DFT results

| crystal | symmetry | case | method | remark | result |
|---|---|---|---|---|---|
| HfO2/Ge(001) | - | O atom (bonded to 2 Hf at 1.94 to 2.00 Å with an angle of 124°; 1.6 Å into the amorphous HfO2 from the interface) in a stack | HSE06 ΔSCF | atoms' shifts narrowly missed their lab check; one small model of the interface | O 1s chemical shift from the average binding energy in the bulk-like region of the amorphous HfO2 -0.33 eV |
| amorphous ternary oxide containing indium and zinc in a mole ratio of 2 to 1 | - | O atom (neighbours In at 2.11 Å (which has 4 O), In at 2.16 Å (6 O), In at 2.17 Å (5 O), In at 2.33 Å (6 O); 2.71 Å from the defect) at interstitial H (charge -1; as H on metal; nearest metals In at 1.8 Å, In at 2.1 Å, In at 2.7 Å, Zn at 3.1 Å and Zn at 3.4 Å) | r2SCAN ΔSCF | not checked against measurements; a learned potential made the glass; usually not the lowest form at this charge; without the cell's charged background, about 0.2 eV higher per unit of positive charge | O 1s core-level binding energy shift relative to the O average in the defect-free film 0.09 eV |
| amorphous SiO2 sandwiched between TiN(001) electrodes with 1.7 additional O atoms/nm² | - | O atom (bonded to 2 Si at 1.62 to 1.71 Å with an angle of 96°; 2.5 Å from the defect's centre; 3.8 Å into the amorphous SiO2 from the electrode's outer plane) at interstitial H (2.0 Å into the amorphous SiO2 from the electrode's outer plane) in a stack | PBEsol ΔSCF on r2SCAN geometries | atoms' shifts narrowly missed their lab check; one small model of the interface; the shift's zero is unsure by a few tenths of an eV | O 1s XPS peak shift toward higher binding energy relative to the mean line of defect-free a-SiO2 at 3–5.5 Å from the metal -1.19 eV; initial-state contribution to the O 1s core-level shift relative to the average line 3 to 5.5 Å from the metal in defect-free amorphous SiO2 -0.90 eV; O 1s final-state shift relative to the mean line of defect-free amorphous SiO2 between 3 and 5.5 Å from the metal -0.29 eV |
| amorphous InGaZnO4 quenched at 3 K/ps | - | O atom (neighbours Ga at 1.86 Å (which has 4 O), Ga at 1.88 Å (4 O), Ga at 1.88 Å (4 O)), pristine structure from quench run 3 | LAK ΔSCF on r2SCAN geometries | not checked against measurements; a learned potential made the glass | O 1s core-level binding energy shift relative to the O average in the defect-free film 0.99 eV |
| amorphous phase of In-Ga-Zn-O with 3:2:1 cation stoichiometry | - | random atom, undefected | r2SCAN ΔSCF | not checked against measurements; a learned potential made the glass | mean core-level binding-energy shift ΔEB of O 1s (4 sites bonded to 2 In and 1 Ga, zero at the O average of the defect-free film) -0.03 eV; mean core-level binding-energy shift ΔEB of O 1s (3 sites bonded to 3 In and 1 Ga, zero at the O average of the defect-free film) 0.07 eV; mean shift in Zn 2p core-electron binding energy (ΔCEBE) across 4 sites, measured from the zinc average in the defect-free film -0.02 eV; Zn 2p binding energy minus its mean over Zn atoms in the defect-free film, lowest of 4 sites -0.28 eV; Zn 2p BE shift vs. the defect-free film's Zn mean (highest of 4 sites) 0.23 eV; 1σ of the Zn 2p CLS (N = 4 sites) 0.22 eV |
| amorphous ternary oxide containing indium and zinc in a mole ratio of 1 to 2 | - | O atom (of a hydroxyl; neighbours Zn at 2.00 Å (which has 4 O), In at 2.17 Å (6 O), In at 2.24 Å (6 O); H at 1.020 Å; 1.02 Å from the defect) at interstitial H (charge +1; as a hydroxyl; nearest metals Zn at 2.3 Å, Zn at 2.4 Å, In at 2.4 Å, Zn at 2.4 Å and In at 2.8 Å) | LAK ΔSCF on r2SCAN geometries | a learned potential made the glass; without the cell's charged background, about 0.2 eV higher per unit of positive charge | O 1s core-level binding energy shift relative to the O average in the defect-free film 1.35 eV |
| bixbyite In2O3 | Ia-3 | Si on In's site next to Si on In's site, charge +2, on the In site with 6 O at 2.13 to 2.23 Å, atom: O with 1 Si at 1.69 Å and 2 In at 2.35 to 2.48 Å, 1.7 Å from the defect | r2SCAN ΔSCF | such values missed their lab check | O 1s core-level binding energy shift from the defect-free crystal 1.14 eV; initial-state contribution to the O 1s core-level shift relative to the perfect crystal 0.80 eV; final-state term of the O 1s CLS (referenced to the defect-free bulk) 0.34 eV |
| bare CoSi2(111) slab whose topmost trilayer is Si–Co–Si | - | O atom (bonded to H and C) of intact adsorbed acetic acid, surface coverage 0.91 nm⁻² | PBEsol ΔSCF on r2SCAN+rVV10 geometries | not checked against measurements; at best metastable, as a reacted form is lower | XPS chemical shift of O 1s vs. O bonded to H and C in the free AcOH molecule, corrected by adding the adsorbate-free surface's work function -1.56 eV |
| amorphous phase of In-Ga-Zn-O with 1:1:2 cation stoichiometry | - | O atom (neighbours Ga at 1.82 Å (which has 4 O), Ga at 1.86 Å (4 O), Zn at 2.03 Å (4 O)), pristine structure from quench run 5 | HSE06 ΔSCF on r2SCAN geometries | not checked against measurements; a learned potential made the glass | O 1s core-level binding energy shift relative to the O average in the defect-free film 0.75 eV |
| bare Mo(110) | - | O atom (in C10H14CuO4; bonded to C, and to Mo of the surface) of the adsorbed product of the step Cu(acac)2 → Cu(acac)* + acac*, coverage 0.89 per nm² | RPBE ΔSCF on r2SCAN+rVV10 geometries | not checked against measurements; the product may have lower forms | O 1s chemical shift from oxygen bonded to 2 H in the free H2O molecule, vacuum-referenced by adding the adsorbate-free surface's work function -4.65 eV |
| monolayer WSe2 capped with amorphous Al2O3 | - | O atom (bonded to 3 Al at 1.76 to 1.83 Å; 5.9 Å into the amorphous Al2O3 from the interface) in a stack | r2SCAN ΔSCF on HSE06+D3(BJ) geometries | atoms' shifts narrowly missed their lab check; one small model of the interface | O 1s chemical shift from the average binding energy in the bulk-like region of the amorphous Al2O3 0.55 eV |
| amorphous phase of In-Ga-Zn-O with 5:1:6 cation stoichiometry | - | O atom (neighbours Zn at 1.91 Å (which has 4 O), In at 2.06 Å (5 O), In at 2.20 Å (6 O), Zn at 2.26 Å (5 O)), pristine structure from quench run 2 | r2SCAN ΔSCF | not checked against measurements; a learned potential made the glass | O 1s core-level binding energy shift relative to the O average in the defect-free film -0.27 eV |
| β-gallium oxide | - | pair made of magnesium on the gallium site and a hydrogen interstitial, charge 0, on the Ga site with 6 O at 1.94 to 2.07 Å, atom: O with 2 Ga at 1.80 to 1.91 Å and 1 Mg at 2.00 Å, 2.0 Å from the defect | HSE06 ΔSCF on r2SCAN geometries | such values missed their lab check | O 1s binding energy shift with respect to the corresponding site in the pristine bulk -0.59 eV; O 1s binding energy minus its site-averaged value in the defect-free lattice -0.82 eV |
| amorphous In-Ga-Zn oxide (In:Ga:Zn = 2:1:2) | - | O atom (neighbours Ga at 1.82 Å (which has 4 O), Zn at 1.88 Å (4 O), In at 2.13 Å (6 O)), defect-free, quenched sample 2 | HSE06 ΔSCF on r2SCAN geometries | not checked against measurements; a learned potential made the glass | O 1s core-level binding energy shift relative to the O average in the defect-free film 0.33 eV |
| amorphous ternary oxide containing indium and gallium in a mole ratio of 1 to 2 | - | O atom (neighbours Ga at 1.91 Å (which has 4 O), Ga at 1.92 Å (5 O), In at 2.18 Å (6 O); 3.41 Å from the defect) at an O vacancy (charge +2; the missing O was bonded to 4 In; nearest metals In at 2.0 Å, In at 2.2 Å, In at 2.5 Å, Ga at 3.2 Å and In at 3.5 Å) | LAK ΔSCF on r2SCAN geometries | not checked against measurements; a learned potential made the glass; includes a lasting rearrangement of the glass; without the cell's charged background, about 0.2 eV higher per unit of positive charge | O 1s core-level binding energy shift relative to the O average in the defect-free film 0.97 eV |
| H/Si(100)-(2×1) (1 ML, one H per dimer atom) | - | O atom (in C4H10AlO; bonded to C and Al) of the adsorbed product of the step Si-H* + AlMe2(OiPr) → Si-AlMe(OiPr)* + CH4, surface coverage 0.85 nm⁻² | r2SCAN ΔSCF on r2SCAN+rVV10 geometries | not checked against measurements; the product may have lower forms | O 1s core-level shift with respect to O bound to C and Al in gaseous dimethylaluminum isopropoxide -1.02 eV; initial-state part of the O 1s shift (relative to O bonded to C and Al in gaseous AlMe2(OiPr)) 0.47 eV; final-state (screening) part of the O 1s shift (relative to O bonded to C and Al in gaseous AlMe2(OiPr)) -1.49 eV |